First-principles data

## interstitial F at the asymmetric 52.2° grain boundary (3 -4 0)/(2 -11 10) (Σ75) in fcc Cu, site ranked 2 of 62 from the most stable by a learned potential, 1.04 solute atoms per nm²
PBEsol + Landauer transport results
remark: the same calculation in r2SCAN missed its lab check on pure metals' clean boundaries; the solute changed the boundary's structure
specific resistance added to the clean boundary's: 0.071 fΩ m²
specific resistance: 0.266 fΩ m²
mean electron reflection probability: 23.7 %
Landauer conductance per area: 0.8916 ×10¹⁵ S/m²

## Cl-decorated Σ9 (221)[1-10] symmetric tilt grain boundary in fcc Ir, substitutional solute on the Ir site, 4.51 atoms nm⁻²
PBEsol + spin-orbit coupling + Landauer transport results
remark: the same calculation in r2SCAN missed its lab check on pure metals' clean boundaries; the solute changed the boundary's structure; may not be converged
specific resistance added to the clean boundary's: 0.086 fΩ m²
specific resistance: 0.757 fΩ m²
mean electron reflection probability: 58.7 %
Landauer conductance per area: 0.7746 ×10¹⁵ S/m²